{"compound": "Ti2Dy2O5S2", "space_group": "I4/mmm", "system": "element: O, hole: whole", "method": "r²SCAN, with a whole hole", "O K-edge energy at the first inflection point (full core hole) [eV]": 530.6, "full-core-hole first-peak position in O 1s XAS [eV]": 531.3, "full-core-hole (FCH) O 1s photoabsorption cross section at the lowest-energy peak [Mb]": 0.828, "O K-edge XANES main peak position with a full core hole [eV]": 531.3}
{"compound": "CuTb3O6", "space_group": "P-1", "system": "element: O, hole: whole", "method": "r²SCAN, with a whole hole", "O K-edge energy at the first inflection point (full core hole) [eV]": 528.3, "full-core-hole first-peak position in O 1s XAS [eV]": 528.7, "full-core-hole (FCH) O 1s photoabsorption cross section at the lowest-energy peak [Mb]": 0.378, "O K-edge XANES main peak position with a full core hole [eV]": 536.9}